| Compound | Space group | Theory | Mean first-shell distance ⟨R⟩ for the Cl site [Å] |
|---|---|---|---|
| C3Cl3BrN2S3 | P21/m | r²SCAN+D3(BJ) | 1.782 |